Formula, Space group, System, Theory, Result
Fe2Co, P-3m1, -2.4% biaxial strain in the (0001) plane, MACE-MPA-0 (machine-learned potential), volume per atom 11.4 Å³/atom
Sr3BiO6, R-3, +1% uniaxial strain along [0001], r2SCAN+D3(BJ), calculated bandgap 0.00 eV